Simulation summary

Calculations on a Pb substitutional on Bi in Bi2Si3O9 (space group P6_3/m, #176) with HSE06 yield a (+/0) defect level above the top of the valence band of 0.69 eV, a (+/0) defect level below the bottom of the conduction band of 4.40 eV, a (0/−) defect level above the top of the valence band of 1.05 eV and a (0/−) defect level below the bottom of the conduction band of 4.04 eV.
Calculations on a N substitutional on O in Zn2MoO4(TeO3) (space group P2_1, #4) (site at 0.5 0.11 0.73, multiplicity 2, Wyckoff letter a) with r²SCAN with HSE06 band edges yield a (0/−) defect level above the top of the valence band of 1.69 eV and a (0/−) defect level below the bottom of the conduction band of 3.11 eV.
Calculations on N in an interstitial position in monoclinic gallium oxide with HSE06 (remark: further charges may be stable) yield a (3+/+) defect level above the top of the valence band of 1.69 eV, a (3+/+) defect level below the bottom of the conduction band of 2.52 eV, a (+/0) defect level above the top of the valence band of 2.09 eV, a (+/0) defect level below the bottom of the conduction band of 2.12 eV, a (0/−) defect level above the top of the valence band of 4.06 eV and a (0/−) defect level below the bottom of the conduction band of 0.15 eV.
With DD-RSH-CAM, we obtain for a Ru substitutional on W in 2H-tungsten diselenide (space group P6_3/mmc, #194) a (+/0) defect level above the top of the valence band of 0.49 eV, a (+/0) defect level below the bottom of the conduction band of 1.03 eV, a (0/−) defect level above the top of the valence band of 1.35 eV and a (0/−) defect level below the bottom of the conduction band of 0.17 eV.